| Formula | Space group | Case | Method | Remark | Result |
|---|---|---|---|---|---|
| TaCrW | P-4m2 | - | rMGGAC | - | density of states within about 0.4 eV of the Fermi level 0.797 states/eV per atom |
| Zr2TiV6Mn3 | Immm | - | TASK | - | density of states within about 0.4 eV of the Fermi level 0.953 states/eV per atom |
| Pd2TeSe3 | Pc | +1.5% biaxial strain in the (010) plane | r2SCAN | - | density of states within about 0.4 eV of the Fermi level 0.557 states/eV per atom |
| HfFeRhIn | P42/mmc, No. 131 | - | PBEsol | - | density of states within about 0.4 eV of the Fermi level 0.558 states/eV per atom; energy relative to the F-43m order -0.675 meV/atom |
| Ti3Fe8Al | P3m1, No. 156 | - | PBEsol | - | density of states within about 0.4 eV of the Fermi level 1.177 states/eV per atom; spin polarisation near the Fermi level -6.46 %; largest spin moment on one atom 1.167 μB |
| NbMo3S4Se4 | P-6m2, No. 187 | - | GFN1-xTB (tight binding) | doubtful: it relaxed to a cell whose proportions differ from the given one's by over 8% | density of states within about 0.4 eV of the Fermi level 0.383 states/eV per atom |
| Mo4Cr3WMn4Ga4 | P-43m, No. 215 | at the lattice parameters of Mo4Cr3WMn4Al4 | AM05 | - | density of states within about 0.4 eV of the Fermi level 0.857 states/eV per atom; spin polarisation near the Fermi level -40.05 %; largest spin moment on one atom 1.282 μB |
| GaP5 | C2/c, No. 15 | at 6 GPa | HSE06+D3(BJ) | - | density of states within about 0.4 eV of the Fermi level 0.189 states/eV per atom |
| HfNbF6 | P4/mmm, No. 123 | P4/mmm chemical order, 33% hetero-pairs | OFR2 | - | density of states within about 0.4 eV of the Fermi level 0.677 states/eV per atom; energy relative to the Fm-3m order 11.25 meV/atom |
| Co3Al2Si | P4/mmm, No. 123 | antiferromagnetic order between adjacent (100) planes | PBEsol+SOC | - | density of states within about 0.4 eV of the Fermi level 0.600 states/eV per atom; largest spin moment on one atom 0.000 μB; energy relative to the ferromagnetic start 10.45 meV per Co atom |
| CaY3Zn8 | R3m | on the lattice of CaY3Al8 | r2SCAN | doubtful: the average over energy may be far from the value at the Fermi level itself, and can even change the other way | density of states within about 0.4 eV of the Fermi level 0.544 states/eV per atom |
| La6As2SbBi3 | C2/m, No. 12 | under biaxial strain of +2% in the (010) plane, other dimensions fixed | optB88-vdW | - | density of states within about 0.4 eV of the Fermi level 0.219 states/eV per atom |
| Mo3RuIrPt | Amm2 | - | revTPSS | - | density of states within about 0.4 eV of the Fermi level 0.791 states/eV per atom |
| Sn3Si4Ge7 | R3m | R3m order with 29% unlike pairs | r2SCAN | - | density of states within about 0.4 eV of the Fermi level 0.052 states/eV per atom |
| W6Os7 | R-3m, No. 166 | at the lattice parameters of W6Fe7 | LDA | - | density of states within about 0.4 eV of the Fermi level 0.640 states/eV per atom |
| HfNbCS | P-3m1, No. 164 | - | r2SCAN | - | density of states within about 0.4 eV of the Fermi level 0.312 states/eV per atom; energy relative to the P-6m2 order 2.372 meV/atom |
| PdPtB | P2/m, No. 10 | - | TM | - | density of states within about 0.4 eV of the Fermi level 0.271 states/eV per atom |
| Rh4Ni3PtGe4 | P-43m | at 6 GPa | AM05 | - | density of states within about 0.4 eV of the Fermi level 0.455 states/eV per atom |
| Mo3PtS7Te | Pm, No. 6 | -2.4% uniaxial strain parallel to [100] | OFR2 | doubtful: the average over energy may be far from the value at the Fermi level itself, and can even change the other way | density of states within about 0.4 eV of the Fermi level 0.142 states/eV per atom |
| Mg4Ta4FeRu3Ni4 | P-43m | - | PBEsol | - | density of states within about 0.4 eV of the Fermi level 0.673 states/eV per atom |
| BaLuP2O8 | P-3m1, No. 164 | -2% (0001) biaxial strain | PBEsol | - | density of states within about 0.4 eV of the Fermi level 0.732 states/eV per atom; energy relative to the unstrained cell 5.727 meV/atom; mean in-plane stress, positive in tension -3.047 GPa |
| TaNbWMo | P4mm | - | TM | - | density of states within about 0.4 eV of the Fermi level 0.762 states/eV per atom |
| CoAuAgIn | I-4m2, No. 119 | - | r2SCAN+rVV10 | - | density of states within about 0.4 eV of the Fermi level 0.372 states/eV per atom; largest spin moment on one atom 1.919 μB |
| W3ZrS6Te2 | Imm2 | -2% uniaxial strain along [001] | optB88-vdW | - | density of states within about 0.4 eV of the Fermi level 0.431 states/eV per atom |